* HgCuAgGeTe4(213) surface [I-4, #82]: DFT-r2SCAN surface energy 0.3 J/m2
* Mo15Y16SbO48(112) surface [P-1, #2]: r2SCAN+U surface energy 1.5 J/m2
* CdBaSb2(201) surface [Pnma, #62]: r2SCAN+rVV10 surface energy 0.7 J/m2
* Al2SrSi2(10-12) surface [P-3m1, #164]: DFT-r2SCAN surface energy 0.8 J/m2
* NaGeTaO5(100) surface [C2/c, #15]: DFT-r2SCAN surface energy 1.1 J/m2
* AlIr7(110) surface [Fm-3m, #225]: DFT-r2SCAN surface energy 2.8 J/m2
* In31HfTe16S32 [P1], (1-10) surface: r2SCAN+rVV10 surface energy 0.5 J/m2
* Pb2InI5 [I4/mcm], (213) surface: r2SCAN+rVV10 surface energy 0.2 J/m2
* Mg2AgF5(021) surface [Cmcm, #63]: DFT-r2SCAN surface energy 0.5 J/m2
* PbTi3(30-31) surface [P6_3/mmc, #194]: DFT-r2SCAN surface energy 1.4 J/m2
* Ge11SiN16(20-1) surface [Pm, #6]: DFT-r2SCAN surface energy 1.7 J/m2
* Hf8Cr8Ag7NaS32(111) surface [Fmm2, #42]: DFT-r2SCAN (remark: perhaps lowered by a distortion) surface energy 0.8 J/m2